Relaxed structures from a DFT study of the step OMe* → O* + CH3* (earlier: OMe is adsorbed alone) on bare Mo(110)

They can include metastable forms, forms that only their symmetry keeps from distorting, and reference structures, such as a clean host or a free molecule. Many lattices were held, and may come from another functional. Learned potentials proposed many of the starting structures, and made any amorphous part.

A slab (1 C, 3 H, 64 Mo and 1 O atoms), relaxed in r2SCAN+rVV10 with the first 32 atoms held:
69
Lattice="10.8912 0 0 -3.6304 10.2683 0 0 0 19" pbc="T T F"
Mo 0.908 1.284 4.75
Mo 3.63 1.284 4.75
Mo 6.353 1.284 4.75
Mo 9.076 1.284 4.75
Mo 0 3.851 4.75
Mo 2.723 3.851 4.75
Mo 5.446 3.851 4.75
Mo 8.168 3.851 4.75
Mo -0.908 6.418 4.75
Mo 1.815 6.418 4.75
Mo 4.538 6.418 4.75
Mo 7.261 6.418 4.75
Mo -1.815 8.985 4.75
Mo 0.908 8.985 4.75
Mo 3.63 8.985 4.75
Mo 6.353 8.985 4.75
Mo 0 0 6.973
Mo 2.723 0 6.973
Mo 5.446 0 6.973
Mo 8.168 0 6.973
Mo -0.908 2.567 6.973
Mo 1.815 2.567 6.973
Mo 4.538 2.567 6.973
Mo 7.261 2.567 6.973
Mo -1.815 5.134 6.973
Mo 0.908 5.134 6.973
Mo 3.63 5.134 6.973
Mo 6.353 5.134 6.973
Mo -2.723 7.701 6.973
Mo 0 7.701 6.973
Mo 2.723 7.701 6.973
Mo 5.446 7.701 6.973
Mo 0.905 1.289 9.207
Mo 3.617 1.284 9.176
Mo 6.348 1.286 9.217
Mo 9.077 1.282 9.189
Mo 2.724 3.844 9.216
Mo 5.448 3.849 9.218
Mo 0.012 3.855 9.186
Mo 8.164 3.854 9.217
Mo -0.912 6.419 9.207
Mo 1.812 6.42 9.196
Mo 4.545 6.419 9.216
Mo 7.256 6.43 9.176
Mo -1.815 8.984 9.2
Mo 0.905 8.988 9.207
Mo 3.63 8.971 9.186
Mo 6.348 8.985 9.207
Mo 2.724 0.015 11.331
Mo 5.422 0.005 11.297
Mo 1.834 2.56 11.319
Mo 0.901 5.124 11.333
Mo 3.52 5.212 11.316
Mo 9.064 5.155 11.297
Mo -0.004 7.704 11.318
Mo 2.73 7.711 11.333
Mo 5.459 7.686 11.319
Mo 8.154 7.695 11.331
Mo -3.574 10.229 11.309
Mo 8.174 0.037 11.363
Mo 7.316 2.528 11.385
Mo 9.95 2.549 11.363
Mo 4.543 2.569 11.406
Mo 6.352 5.128 11.405
O 5.912 3.521 12.582
C 8.525 1.673 13.146
H 8.528 0.588 13.449
H 9.548 2.031 13.45
H 7.842 2.156 13.857

A slab (1 C, 3 H, 64 Mo and 1 O atoms), relaxed in rev-vdW-DF2 with the first 32 atoms held:
69
Lattice="10.8912 0 0 -3.6304 10.2683 0 0 0 19" pbc="T T F"
Mo 0.908 1.284 4.75
Mo 3.63 1.284 4.75
Mo 6.353 1.284 4.75
Mo 9.076 1.284 4.75
Mo 0 3.851 4.75
Mo 2.723 3.851 4.75
Mo 5.446 3.851 4.75
Mo 8.168 3.851 4.75
Mo -0.908 6.418 4.75
Mo 1.815 6.418 4.75
Mo 4.538 6.418 4.75
Mo 7.261 6.418 4.75
Mo -1.815 8.985 4.75
Mo 0.908 8.985 4.75
Mo 3.63 8.985 4.75
Mo 6.353 8.985 4.75
Mo 0 0 6.973
Mo 2.723 0 6.973
Mo 5.446 0 6.973
Mo 8.168 0 6.973
Mo -0.908 2.567 6.973
Mo 1.815 2.567 6.973
Mo 4.538 2.567 6.973
Mo 7.261 2.567 6.973
Mo -1.815 5.134 6.973
Mo 0.908 5.134 6.973
Mo 3.63 5.134 6.973
Mo 6.353 5.134 6.973
Mo -2.723 7.701 6.973
Mo 0 7.701 6.973
Mo 2.723 7.701 6.973
Mo 5.446 7.701 6.973
Mo 0.905 1.289 9.201
Mo 3.617 1.285 9.172
Mo 6.348 1.287 9.214
Mo 9.078 1.282 9.183
Mo 2.724 3.843 9.211
Mo 5.448 3.849 9.215
Mo 0.012 3.854 9.182
Mo 8.164 3.854 9.214
Mo -0.912 6.418 9.202
Mo 1.812 6.42 9.192
Mo 4.546 6.419 9.211
Mo 7.255 6.43 9.172
Mo -1.814 8.984 9.195
Mo 0.905 8.989 9.201
Mo 3.631 8.973 9.182
Mo 6.347 8.985 9.201
Mo 2.726 0.016 11.324
Mo 5.422 0.004 11.293
Mo 1.833 2.56 11.314
Mo 0.896 5.127 11.329
Mo 3.52 5.212 11.307
Mo 9.065 5.155 11.292
Mo -0.003 7.704 11.313
Mo 2.726 7.714 11.328
Mo 5.458 7.686 11.314
Mo 8.154 7.693 11.324
Mo -3.575 10.229 11.299
Mo 8.18 0.033 11.355
Mo 7.312 2.531 11.374
Mo 9.956 2.545 11.355
Mo 4.538 2.575 11.399
Mo 6.345 5.131 11.399
O 5.92 3.515 12.584
C 8.52 1.676 13.136
H 8.523 0.583 13.442
H 9.552 2.038 13.443
H 7.83 2.164 13.849

A slab (1 C, 3 H, 64 Mo and 1 O atoms), relaxed in PBEsol with the first 32 atoms held:
69
Lattice="10.8912 0 0 -3.6304 10.2683 0 0 0 19" pbc="T T F"
Mo 0.908 1.284 4.75
Mo 3.63 1.284 4.75
Mo 6.353 1.284 4.75
Mo 9.076 1.284 4.75
Mo 0 3.851 4.75
Mo 2.723 3.851 4.75
Mo 5.446 3.851 4.75
Mo 8.168 3.851 4.75
Mo -0.908 6.418 4.75
Mo 1.815 6.418 4.75
Mo 4.538 6.418 4.75
Mo 7.261 6.418 4.75
Mo -1.815 8.985 4.75
Mo 0.908 8.985 4.75
Mo 3.63 8.985 4.75
Mo 6.353 8.985 4.75
Mo 0 0 6.973
Mo 2.723 0 6.973
Mo 5.446 0 6.973
Mo 8.168 0 6.973
Mo -0.908 2.567 6.973
Mo 1.815 2.567 6.973
Mo 4.538 2.567 6.973
Mo 7.261 2.567 6.973
Mo -1.815 5.134 6.973
Mo 0.908 5.134 6.973
Mo 3.63 5.134 6.973
Mo 6.353 5.134 6.973
Mo -2.723 7.701 6.973
Mo 0 7.701 6.973
Mo 2.723 7.701 6.973
Mo 5.446 7.701 6.973
Mo 3.617 1.285 9.149
Mo 7.255 6.429 9.149
Mo 0.906 1.289 9.179
Mo 6.348 1.285 9.191
Mo 9.078 1.282 9.157
Mo 2.723 3.842 9.188
Mo 5.447 3.85 9.189
Mo 0.013 3.857 9.156
Mo 8.165 3.855 9.191
Mo -0.913 6.418 9.179
Mo 1.812 6.42 9.169
Mo 4.546 6.42 9.188
Mo -1.813 8.983 9.172
Mo 0.905 8.989 9.179
Mo 3.629 8.97 9.156
Mo 6.347 8.985 9.179
Mo 5.422 0.001 11.242
Mo -1.824 5.156 11.242
Mo -3.572 10.227 11.249
Mo 2.726 0.017 11.27
Mo 8.184 0.038 11.299
Mo 7.306 2.535 11.324
Mo 9.953 2.54 11.299
Mo 1.833 2.561 11.261
Mo 4.543 2.581 11.345
Mo 0.898 5.126 11.273
Mo 6.341 5.125 11.345
Mo 3.52 5.212 11.254
Mo -0.003 7.704 11.259
Mo 2.727 7.713 11.273
Mo 5.458 7.686 11.262
Mo 8.153 7.692 11.27
O 5.924 3.512 12.519
C 8.537 1.665 13.026
H 8.543 0.563 13.333
H 9.578 2.025 13.334
H 7.858 2.145 13.758
